Simulation summary

Li4CuNBrCl (space group Imm2) by HSE06 → calculated bandgap 2.5 eV